Calculated properties

r2SCAN+rVV10 gives a rearranged form of bare C54-TiSi2(001), after adsorbing 0.6 Cl per nm² (surface unit cell of 1.57 nm²) (remark: a rebuilt layer, which a real surface needn't reach) a work function of 4.59 eV and a change in work function from the unmodified surface of 0.09 eV.

rev-vdW-DF2 gives an adlayer of Cp on Mo(321) (1.67 nm² cell) a work function (2.4 per nm²) of 3.46 eV, a mean Bader charge per adsorbate (2.4 per nm²) of -0.81 e, a work function (3.0 per nm²) of 3.43 eV, a mean Bader charge per adsorbate (3.0 per nm²) of -0.67 e, a work function (3.6 per nm²) of 3.37 eV and a mean Bader charge per adsorbate (3.6 per nm²) of -0.84 e.

r2SCAN+rVV10 gives a pseudomorphic Fe overlayer on Cu(111) (2 ML thick) a work function of 5.19 eV, a shortest distance from the first layer to substrate Cu of 2.56 Å, a Bader charge per atom of the first layer of 0.10 e, a magnitude of the top layer's Hirshfeld spin moment per atom of 2.82 μB and a top layer's d-band centre relative to the Fermi level of -1.10 eV.

rev-vdW-DF2//r2SCAN+rVV10 predicts that I-covered Cu(110) at a coverage of 2.8 I atoms/nm², starting from the clean surface (surface unit cell of 0.72 nm²) (remark: r2SCAN+rVV10 missed its lab check on level shifts) has a work function of 4.59 eV and a change in work function from the unmodified surface of -0.13 eV.

r2SCAN+rVV10 gives a coherent epitaxial Os layer on a one-monolayer-thick MoS2 sheet (3 ML thick) a work function of 4.54 eV, a shortest distance from the first layer to substrate S of 2.30 Å, a Bader charge per atom of the first layer of 0.06 e, a magnitude of the top layer's Hirshfeld spin moment per atom of 0.00 μB and a top layer's d-band centre relative to the Fermi level of -1.45 eV.

r2SCAN+rVV10 gives pseudomorphic Co on monolayer h-BN (2 ML thick) a work function of 5.03 eV, a shortest distance from the first layer to substrate N of 2.16 Å, a Bader charge per atom of the first layer of 0.09 e, a magnitude of the top layer's Hirshfeld spin moment per atom of 1.88 μB and a top layer's d-band centre relative to the Fermi level of -1.91 eV.

RPBE//r2SCAN+rVV10 gives initially bare Ru(0001), after adsorbing 7.9 S per nm² (0.76 nm² cell) (remark: r2SCAN+rVV10 missed its lab check on level shifts) a work function of 4.90 eV and a change in work function from the unmodified surface of 0.10 eV.

r2SCAN+rVV10 predicts that a pseudomorphic Ru overlayer on Nb(110) (2 ML thick) has a work function of 4.79 eV, a shortest distance from the first layer to substrate Nb of 2.66 Å, a Bader charge per atom of the first layer of -0.35 e, a magnitude of the top layer's Hirshfeld spin moment per atom of 0.92 μB and a top layer's d-band centre relative to the Fermi level of -1.25 eV.

RPBE on rescaled r2SCAN geometries predicts that a free-standing 1.51 nm diameter [110] nanowire of Ag in Fm-3m (30 atoms per repeat) (remark: this method missed its lab check on elements' work functions) has a work function of 4.10 eV.

r2SCAN+rVV10 gives a pseudomorphic Ta overlayer on Pd(100) (3 ML thick) (remark: the program warned about an electronic state; the slab's magnetism may be an artefact) a work function of 4.99 eV, a shortest distance from the first layer to substrate Pd of 2.79 Å, a Bader charge per atom of the first layer of 0.49 e, a magnitude of the top layer's Hirshfeld spin moment per atom of 0.01 μB and a top layer's d-band centre relative to the Fermi level of 1.10 eV.

r2SCAN+rVV10 predicts that pseudomorphic W on bare Ta-terminated theta-TaN(0001) (1 ML) (remark: the slab's magnetism may be an artefact) has a work function of 4.98 eV, a shortest distance from the first layer to substrate Ta of 2.68 Å, a Bader charge per atom of the first layer of -0.30 e, a magnitude of the top layer's Hirshfeld spin moment per atom of 0.00 μB and a top layer's d-band centre relative to the Fermi level of 0.27 eV.

rev-vdW-DF2 predicts that single Pd atom on freestanding 1H-NbS2 monolayer with an S divacancy formed by removing the top and bottom S atoms of one column (as-landed position, N_sheet = 46 with PBC) has a work function (on the atom's side) of 5.98 eV.

rev-vdW-DF2 gives HCOO* on Rh(211) (1.07 nm² surface supercell) a work function (7.5 per nm²) of 4.98 eV, a mean Bader charge per adsorbate (7.5 per nm²) of -0.50 e, a work function (8.4 per nm²) of 5.11 eV, a mean Bader charge per adsorbate (8.4 per nm²) of -0.48 e, a work function (9.4 per nm²) of 5.58 eV and a mean Bader charge per adsorbate (9.4 per nm²) of -0.47 e.

PBEsol on rescaled r2SCAN geometries gives a free-standing 1.78 nm thick (101) film of Si2W in I4/mmm (18-atomic-layer slab, Si-terminated on both sides, unrelaxed spacing of 0.99 Å to the subsurface W layer) (remark: this method missed its lab check on elements' work functions) a work function of 5.10 eV.

PBEsol on rescaled r2SCAN geometries gives a free-standing 3 nm thick (101) film of Al2Cu in I4/mcm (48-atomic-layer slab, Al-terminated on both sides, unrelaxed spacing of 0.34 Å to the subsurface Cu layer) (remark: this method missed its lab check on elements' work functions) a work function of 4.58 eV.

rev-vdW-DF2 gives atomic H adsorbed on Ru/Si-terminated RuSi(110) (CsCl structure) (0.97 nm² surface supercell) a work function (1.0 per nm²) of 5.17 eV, a mean Bader charge per adsorbate (1.0 per nm²) of -0.15 e, a work function (4.1 per nm²) of 5.22 eV, a mean Bader charge per adsorbate (4.1 per nm²) of -0.14 e, a work function (6.2 per nm²) of 5.40 eV and a mean Bader charge per adsorbate (6.2 per nm²) of -0.14 e.